DFT results

Cu4Ho3Ge4 (Immm, no. 71) | DFT (r2SCAN) | density: 9.13 g/cm³ | energy above competing phases: -31 meV/atom | states at Fermi level: 0.19 per eV per atom
ZrO2 (zirconium dioxide) (Fd-3m, no. 227) | DFT (PBE) | density: 2.19 g/cm³ | energy above competing phases: 232 meV/atom | cohesive energy: 7.34 eV/atom; vs expt.: ZrO2 (phase not stated): density 5.82 g/cm³ (300 K), cohesive energy 7.7 eV per atom (heat of atomization, solid oxide)
TlTe (thallium monotelluride) (I4/mcm, no. 140) | r2SCAN+rVV10 | density: 8.38 g/cm³ | energy above competing phases: 14 meV/atom | cohesive energy: 2.69 eV/atom | states at Fermi level: 0.05 per eV per atom; vs expt.: TlTe (tetragonal, I4/mcm): density 8.42 g/cm³
Be8Zr9Si4Te3 (Cm, no. 8) | DFT (r2SCAN) | density: 5.75 g/cm³ | energy above competing phases: -25 meV/atom | cohesive energy: 5.22 eV/atom | states at Fermi level: 0.34 per eV per atom
Co4Li5O9 (P-3m1, no. 164) | r2SCAN+U | density: 4.75 g/cm³ | energy above competing phases: 48 meV/atom | states at Fermi level: 0.15 per eV per atom
Y2CaI6 (P312, no. 149) | r2SCAN+rVV10 | density: 4.69 g/cm³ | cohesive energy: 3.71 eV/atom | states at Fermi level: 0.411 per eV per atom
RhCoGe2 (Pmn21, no. 31) | DFT (r2SCAN) | density: 9.00 g/cm³ | cohesive energy: 4.77 eV/atom | states at Fermi level: 0.351 per eV per atom
LiNbO3 (LN) (Cm, no. 8) | DFT (r2SCAN) | density: 2.97 g/cm³ | energy above competing phases: 125 meV/atom | cohesive energy: 5.98 eV/atom; vs expt.: LiNbO3 (trigonal 3m, R3c): density 4.64 g/cm³ (single crystal)